{"compound": "SrCu2N2", "space_group": "P2/m", "system": "(110) surface, 7.5 Å film", "method": "DFT-PBE", "electronic density of states near the Fermi level (within about 0.2 eV) [states/eV per atom]": 0.708}
{"compound": "AuAl", "space_group": "P2₁/m", "method": "DFT-r2SCAN", "electronic density of states near the Fermi level (within about 0.2 eV) [states/eV per atom]": 0.221}
{"compound": "V₃RuCo₂Si₃", "space_group": "Imm2", "system": "(100) facet, 3.9 Å film", "method": "DFT-PBEsol", "electronic density of states near the Fermi level (within about 0.2 eV) [states/eV per atom]": 1.127}
{"compound": "TiH₂ (titanium(II) hydride)", "system": "(111) surface slab, about 8 Å thick, with I for the outermost H", "method": "DFT-PBEsol", "electronic density of states near the Fermi level (within about 0.2 eV) [states/eV per atom]": 0.472}